Calculated properties

We ran detailed balance with unit sticking on rev-vdW-DF2 on cyclo[CH(SiCl3)CHCHCHCH] adsorbed on Si-terminated tetragonal MoSi2(112) (remark: this method missed its lab check on binding energies) and found that its log10(k<sub>d</sub>/s⁻¹) for desorption at 200 °C is -0.5, its log10(k<sub>d</sub>/s⁻¹) for desorption at 300 °C is 2.9 and its log10(k<sub>d</sub>/s⁻¹) for desorption at 400 °C is 5.3.
We ran PBE0-D3(BJ) on gaseous GaMe3 and found that its magnitude of the dipole moment is 0.02 D, its HOMO energy level is -7.41 eV, its theoretical HOMO–LUMO gap is 6.90 eV, its zero-point vibrational energy is 279.1 kJ mol⁻¹, its standard molar entropy at 298 K is 363 J/(mol K) and its wavenumber of the strongest IR-active mode in the harmonic approximation is 578 1/cm.
When a Si atom (bonded to 1 H at 1.50 Å, 1 O at 1.75 Å and 3 Si at 2.35 to 2.54 Å; bonded to the added H; 0.4 Å into the Si from the interface) at interstitial H (charge -1; 0.6 Å into the amorphous SiO2 from the interface) in a stack of SiO<sub>2</sub> on (111)-oriented Si is calculated with HSE06 ΔSCF (remark: atoms' shifts narrowly missed their lab check; one small model of the interface; the frozen core made Si's shifts 12% too large in test molecules), the binding-energy shift of the Si 2p photoemission line from its mean position in the defect-free Si interior is 0.07 eV.
We ran r²SCAN on r²SCAN+rVV10 geometries on a C atom (bonded to 3 H and N; one of 2 alike) of intact adsorbed 1,3-dimethylimidazol-2-ylidene on dehydrated a-SiO<sub>2</sub> (strained, exposed Si sites, 1.4 free OH nm⁻²) (adsorption density 0.69 nm⁻²) (remark: one small patch, and a learned potential made the glass; the surface is metastable, as it has a lower form) and found that its ground-state q<sub>Bader</sub>(C) is 0.38 e, its Bader charge on core-ionised C, counting the hole's positive charge is -0.72 e, its Bader electron gain ΔN of the adsorbate in response to core ionization (overestimates the transferred charge) is 0.09 and its range (max − min) of C 1s shifts over like atoms in the initial-state approximation is 0.09 eV.
When O vacancy with added H near the amorphous HfO<sub>2</sub>/amorphous InGaZn<sub>4</sub>O<sub>7</sub> interface (a-InGaZn<sub>4</sub>O<sub>7</sub> side of interface 1, d = 1.8 Å) is calculated with HISS (remark: one site in one model; a lower structure may be missing; the passivant doesn't stay bonded at the defect; not checked against measurements), the E<sub>b</sub>(H) at E<sub>F</sub> = E<sub>V</sub> of a-InGaZn<sub>4</sub>O<sub>7</sub> (vs. free H atom, E<sub>b</sub> > 0 means bound) is 5.82 eV and the binding energy E<sub>b</sub> referenced to an isolated H atom, positive for a bound state, for the Fermi level at the middle of the amorphous InGaZn<sub>4</sub>O<sub>7</sub> band gap is 4.12 eV.
We ran ωB97M-V//ωB97X-D3(BJ) on the gas-phase silylation SiBr4 + SiH4 → SiH3SiBr3 + HBr (remark: not checked against measurements) and found that its reaction enthalpy ΔH<sub>r</sub> (298 K) is 77.1 kJ mol⁻¹, its ΔG<sub>rxn</sub> (100 °C, 1 bar) is 68.7 kJ mol⁻¹, its ΔG<sub>rxn</sub> (200 °C, 1 bar) is 66.5 kJ mol⁻¹, its ΔG<sub>rxn</sub> (300 °C, 1 bar) is 64.1 kJ mol⁻¹ and its ΔG<sub>rxn</sub> (400 °C, 1 bar) is 61.7 kJ mol⁻¹.
When H<sub>2</sub>* + O* → OH* + H* over Ru(0001) at an O precoverage of 7.9 per nm² (surface cell area 1.02 nm²) is calculated with rev-vdW-DF2, the transition-state H–H bond length for the bond being broken is 0.97 Å, the d<sub>TS</sub>(H-O), forming bond is 1.38 Å, the magnitude of the TS imaginary frequency with the slab atoms held fixed is 1190 1/cm, the q<sub>ads</sub>(TS), net Bader charge is -0.70 e and the zero-point vibrational energy correction to the forward reaction barrier is -0.06 eV.
When gaseous TiCl3(NH3)⁻ (triplet, anion of: amminetrichlorotitanium) is calculated with r²SCAN-D4//ωB97X-D3(BJ) (remark: the singlet is spin-contaminated, so the true gap is probably about twice this), the S–T gap E<sub>singlet</sub> − E<sub>triplet</sub> (without ZPVE) is 0.50 eV.
When P on N's site in wurtzite AlN (P63mc) (charge +3, spin 1/2, about C1 symmetry, nucleus: Al with 4 N at 1.87 to 1.91 Å, 4.97 Å from the atom with the most spin) is calculated with HSE06 (remark: a lower, rearranged state exists; the isotropic part lacks core polarization), the ²⁷Al isotropic hyperfine coupling constant is 7.72 MHz and the b(²⁷Al) = (A<sub>∥</sub> − A<sub>iso</sub>)/2 is 1.92 MHz.
When [MoO<sub>2</sub>(PO<sub>4</sub>)(OH)(H<sub>2</sub>O)]2− in water (distorted octahedral, singlet, ligand bound by 2 phosphoryl O; ligand, in any protonation state: phosphate) is calculated with B3LYP-D4/C-PCM with no outer waters, the shortest bond length from Mo to the ligand's phosphoryl O is 2.006 Å, the longest bond length from Mo to the ligand's phosphoryl O is 2.148 Å, the shortest bond length from Mo to oxo is 1.706 Å, the longest bond length from Mo to oxo is 1.722 Å, the Mo–OH bond length is 1.923 Å and the length of the Mo–O(aqua) bond is 2.578 Å.
When AlMe3 adsorbed on bare amorphous InGaZnO4 (coverage 0.86 per nm², reacted: split into AlC2H6 (on O and Zn) and CH3 (on In), 1 Al-C bond opened) is calculated with HSE06-D3//r²SCAN+rVV10 (remark: not checked against measurements; one small patch, and a learned potential made the glass; counts from the monomer, though the vapour can be largely dimers; other products may be lower), the reactive adsorption energy from the gas (negative if exothermic) is -3.71 eV.
When TiN (Fm-3m) (in tension along [221], other stresses relaxed) is calculated with r2SCAN (remark: past the first instability in r2SCAN), the ε<sub>trans</sub> along [1-10] at ε<sub>axial</sub> = +15% is -3.0 %, the ε<sub>trans</sub> along [1-10] at ε<sub>axial</sub> = +17.5% is -3.3 %, the ε<sub>trans</sub> along [1-10] at ε<sub>axial</sub> = +20% is -3.6 %, the ε<sub>trans</sub> along [1-10] at ε<sub>axial</sub> = +22.5% is -3.8 %, the ε<sub>trans</sub> along [1-10] at ε<sub>axial</sub> = +25% is -3.8 % and the ε<sub>trans</sub> along [1-10] at ε<sub>axial</sub> = +27.5% is -3.7 %.
When an O atom (of a hydroxyl; neighbours Ga at 1.87 Å (which has 4 O), Zn at 1.96 Å (4 O); H at 0.999 Å; 1.0 Å from the defect) at interstitial H (charge -1; as a hydroxyl; nearest metals Ga at 2.4 Å, Zn at 2.6 Å, Zn at 2.8 Å, In at 2.9 Å and Ga at 3.0 Å) in amorphous indium gallium zinc oxide with an atomic ratio of In:Ga:Zn = 4:2:3 is calculated with HSE06 on r²SCAN geometries (remark: such values missed their lab check; a learned potential made the glass; metals trap two of the electrons, and in HSE06 such forms are almost never as stable as charge +1), the ¹⁷O quadrupolar coupling constant C_Q is 5.41 MHz and the η (EFG) is 0.69.
When an O atom (bonded to 3 In and 1 Zn; 3.99 Å from the defect) at interstitial H (charge -1; as H on metal; nearest metals In at 1.9 Å, In at 1.9 Å, In at 2.5 Å, In at 2.8 Å and Zn at 3.3 Å) in amorphous indium gallium zinc oxide with an atomic ratio of In:Ga:Zn = 5:1:3 is calculated with HSE06 on r²SCAN geometries (remark: such values missed their lab check; a learned potential made the glass; usually not the lowest form at this charge), the ¹⁷O quadrupolar coupling constant C_Q is 2.92 MHz.
When gaseous Pt(CH3)(cod)I (cod: 1,5-cyclooctadiene) is calculated with ωB97X-D3(BJ), the permanent electric dipole moment (μ) is 6.89 D.
When the recoil ejection of SiF2 from the surface of clean Si(100)-p(2×2) buckled-dimer surface after addition of 5.1 HF per nm² (SiF<sub>2</sub> group with 2 Si–Si bonds to the solid and its Si at 1.37 Å below the outermost atom, launched as a whole along the outward normal, 1.18 nm² surface cell, T = 0 K) is calculated with r²SCAN molecular dynamics (remark: this method missed its lab check on differences between elements' cohesive energies; the threshold for a recoil of one of its atoms alone could be quite different), the minimum recoil kinetic energy needed to escape the surface is 5.47 eV and the E<sub>th</sub>(recoil)/E<sub>removal</sub>(frozen atoms) is 1.52.
We ran B2GP-PLYP-D3(BJ)//ωB97X-D3(BJ) on the polar dissociation of an isolated PdCl<sub>2</sub> molecule to PdCl⁺ and Cl⁻ by electron impact (remark: not checked against measurements) and found that its thermochemical threshold at 0 K is 8.45 eV.
When the gas-phase dissociative ionization e⁻ + n-C4F9 → n-C3F7⁺ + CF2 + 2 e⁻ (parent molecule: nonafluorobutyl radical) is calculated with PBE0-D3(BJ)//ωB97X-D3(BJ) (remark: not checked against measurements), the thermochemical threshold at 0 K is 11.52 eV.
We ran CCSD(T)//PBE0-D3(BJ) on the gas-phase reaction Zn(NEtMe)2 → ZnH(NEtMe) + MeN=CHMe (remark: not checked against measurements) and found that its ΔrH(298 K) is 90.0 kJ mol⁻¹.
When the gas-phase dissociation GeCl3(OMe) → GeCl3 + OCH3 is calculated with r²SCAN-D4//ωB97X-D3(BJ) (remark: not checked against measurements), the bond dissociation energy (BDE) at 0 K is 3.35 eV.
We ran r2SCAN on 4H-SiC (P63mc) with a substitutional B concentration of 1.0×10²¹/cm³ (2.08% of C lattice sites) (dopants: neutral and periodic, site: quasi-cubic, neighbors: 4 Si, lattice: undoped r2SCAN, site symmetry: 3m, SOC: off) (remark: not checked against measurements; another form is close in energy, and other methods may prefer it) and found that its change in energy with doping of the lowest level arising from valence band edge splitting is -0.356 eV, its share of the valence-band-edge spectral weight in the lowest split level is 20 %, its doping-induced shift of the second-lowest sublevel of the split valence band edge is 0.208 eV and its spectral weight of the second-lowest sublevel of the split valence band edge is 77 %.
We ran PBE0-D3(BJ) on the gas-phase reaction MgCp(iBu) → MgCp + iBu and found that its reactant Mg-C distance to the leaving group is 2.098 Å, its overall Wiberg-Mayer bond order between the leaving ligand and the rest of the complex is 0.59, its relaxed force constant of the bond that breaks is 151 N/m, its Bader fragment charge of the leaving ligand before dissociation is -0.75 e and its D<sub>e</sub> (frozen fragment geometries) is 286 kJ mol⁻¹.
We ran HSE06 on tetragonal PbCa (P4/mmm) (relaxed using the r2SCAN functional) (remark: the lattice has imaginary phonons at 295 K in one or more functionals) and found that its v<sub>F</sub> (Fermi-surface average) is 13.6 ×10⁵ m/s.
When a C interstitial in monoclinic gallium sesquioxide (charge +4, atom: Ga with 6 O at 1.84 to 2.36 Å, 2.6 Å from the defect) is calculated with r2SCAN, the Ga Bader charge q (ground state) is 1.96 e and the Ga Bader charge variation ΔQ with respect to the perfect lattice is -0.04 e.
We ran transition-state theory on rev-vdW-DF2//r²SCAN+rVV10 on the reaction HfCl4 → HfCl3* + Cl* at a full inhibitor layer of ethanethiol (bound by EtSH → C2H5S* + ½ H2; 6.1 per nm²) on clean W(110) surface (in-plane cell area 1.48 nm², pressure of the gas 10 Pa) (remark: not checked against measurements; an unconfirmed saddle; other bonds change too; the inhibitors move aside, over an unknown barrier; with estimated vibrations) and found that its log₁₀ of the forward reaction rate per surface site (s⁻¹) at 250 °C, back reaction ignored is 2.4.
We ran harmonic transition-state theory on optB88-vdW//rev-vdW-DF2 on the loss of one H atom from adsorbed SiH<sub>2</sub>Cl to the Ir(111) surface, leaving SiHCl* and H* (remark: the same calculation in rev-vdW-DF2 missed its lab check on barriers; the saddle is mainly another motion than the bond's breaking) and found that its log10 of the forward rate constant in s⁻¹ at 200 °C is 11.5, its log10 of the forward rate constant in s⁻¹ at 300 °C is 11.7, its log10 of the forward rate constant in s⁻¹ at 400 °C is 11.8 and its log10 of the reverse rate constant in s⁻¹ at 300 °C, per site at unit coverages is 4.3.
We ran r²SCAN+rVV10 on rs-MgO (16-f.u. supercell, 2 Mg replaced with Be) (single SQS, (111) film under -2% biaxial strain, space group P1) (remark: not checked against measurements) and found that its average Be bond length is 1.643 Å, its shortest nearest-neighbour bond length at Be sites is 1.600 Å, its effective co-ordination number of beryllium is 3, its largest Be displacement magnitude u<sub>max</sub> from ideal positions is 0.69 Å, its average Mg bond length is 2.062 Å and its shortest nearest-neighbour bond length at Mg sites is 1.977 Å.
When MoCl5 adsorbed on a full inhibitor layer of benzoic acid (bound by PhCOOH + NH2* → C7H5O2* + NH3; 4.3 per nm²) on amorphous Si3N4 with 4.3 NH2 and 4.3 NH per nm² (1.16 nm² cell, gas at 10 Pa) is calculated with transition-state theory on rev-vdW-DF2//r²SCAN+rVV10 (remark: not checked against measurements; one patch of a glass that a learned potential made; the slab has a lower form; with estimated vibrations), the lg θ<sub>eq</sub> for molecular adsorption at 400 °C, with no reactions considered is -9.1.
When gaseous Cu(acac)(N2) (name: (acetylacetonato)(dinitrogen)copper) is calculated with B2GP-PLYP-D3(BJ)//ωB97X-D3(BJ) (remark: not checked against measurements; the ion is at best metastable), the AEA is -0.39 eV and the anion VDE is 0.17 eV.
We ran r²SCAN+rVV10 on a free-standing (110) film of 8 cation layers cut from polar orthorhombic (Pca21) Hf0.5Zr0.5O2 (polar axis c, Hf and Zr in alternate planes, with 3 × (O added as a peroxide) on each face per 37 Å² cell) (remark: not checked against measurements) and found that its layer-averaged bond length for cation layer 7 (layer 1 at the face with the higher vacuum level) is 2.127 Å and its layer-averaged bond length for cation layer 8 (layer 1 at the face with the higher vacuum level) is 2.137 Å.
We ran PBE0-D3(BJ) on r²SCAN+rVV10 geometries on one Ar atom in glassy GeS<sub>2</sub> (remark: not checked against measurements; a learned potential made the glass; in some cells the top is approximate, as no saddle converged, or what the saddle joins is unconfirmed, or the barrier is only a lower bound for its path) and found that its gas permeation barrier, taken as the maximum insertion energy along the easiest path through the glass with respect to the free gas (median of 5 supercells) is 0.48 eV and its median diffusion barrier over 5 cells (highest point on the lowest-barrier path through the glass, relative to the lowest-energy site) is 0.71 eV.
When an O atom (bonded to 2 In and 1 Ga; 3.76 Å from the defect) at an O vacancy (charge +2; the missing O was bonded to 1 In and 2 Ga; nearest metals In at 1.8 Å, Ga at 2.1 Å, Ga at 2.9 Å, Zn at 3.2 Å and Ga at 3.3 Å) in amorphous indium gallium zinc oxide with an atomic ratio of In:Ga:Zn = 1:2:1 is calculated with LAK on r²SCAN geometries (remark: such values missed their lab check; a learned potential made the glass), the ¹⁷O quadrupolar coupling constant C_Q is 6.14 MHz.